gamma-AlTi (No. 123) (+3% equibiaxial strain in (001)) was studied in optB88-vdW, where its ρλ perpendicular to the c-axis equals 8.296 10⁻¹⁶ Ω m², its ρλ figure of merit for c-axis transport equals 11.60 10⁻¹⁶ Ω m² and its mean biaxial stress (tension positive) equals 4.278 GPa.